DFT results

## orthorhombic MoIr2Co (Ama2)
PET-OMat-S (machine-learned potential) results
bulk modulus K: 281 GPa

## cubic Pb6SiS8 (F-43m)
MACE-MPA-0 (machine-learned potential) results
bulk modulus K: 16 GPa

## orthorhombic Mg5Ni6Al (Immm), lattice parameters set to Mg5Pt6Al values
DFT-r2SCAN results
bulk modulus K: 55 GPa

## monoclinic Ir3Pd5 (C2/c)
PET-MAD-S 1.6 (machine-learned potential) results
bulk modulus K: 216 GPa

## rhombohedral Cd2Zn3S3Se2 (R3m)
SevenNet-l3i5 (machine-learned potential) results
bulk modulus K: 57 GPa

## tetragonal TaNi6Ge (P4/mmm)
PET-OMat-S (machine-learned potential) results
bulk modulus K: 195 GPa

## Cu2CdSnSeTe3 (Aem2)
MACE-MPA-0 (machine-learned potential) results
bulk modulus K: 42 GPa

## cubic ZrO2 (Fm-3m)
DFT-PBEsol results
bulk modulus K: 254 GPa
expt.: ZrO2 (cubic, Fm-3m): bulk modulus = 239 GPa (film, nanostructure, nanocrystalline, 5-10 nm grains, stabilizer-free, derived from indentation, nanoindentation)

## tetragonal Y2CoPt (P4/mmm)
SevenNet-l3i5 (machine-learned potential) results
bulk modulus K: 92 GPa

## tetragonal Pt5Li (P4/mmm), lattice parameters set to Pt5Cu values
DFT-HSE06 results
bulk modulus K: 134 GPa

## rhombohedral SbAlO3 (R3m)
DFT-PBEsol results
bulk modulus K: 117 GPa

## orthorhombic BaSr3Ti4O12 (Amm2)
rigid-ion Morse (force field) results
bulk modulus K: 167 GPa